DFT results

Ga3As2Sb in Cm
functional: HSE
theoretical band gap: 0.38 eV

HfPt₂ in I4/mmm
functional: r²SCAN
energy of formation: -1.11 eV/atom

MgTiIrGa in F-43m, ε_[111] = +1%, uniaxial
functional: SevenNet-l3i5 (machine-learned potential)
volume: 15.1 Å³/atom

GaAl3N3Sb in Cm
functional: GGA-PBEsol
remark: doubtful: two programs disagree under PBEsol
density of states within about 0.2 eV of the Fermi level: 0.368 states/eV per atom

BaAgZn₆ in P4/mmm
functional: HISS+SOC
theoretical band gap: 0.00 eV

Li6PO5F in F-43m
functional: r²SCAN+D4
energy of formation: -2.44 eV/atom

BiSbSTeSe in Cm, +1% biaxial strain in the (100) plane
functional: r²SCAN+D3(BJ)
energy relative to the unstrained cell: 1.340 meV/atom
mean in-plane stress, positive in tension: 0.714 GPa

NbW₂Ir₃ in P4/mmm
functional: vdW-DF3-opt2
energy of formation: -0.38 eV/atom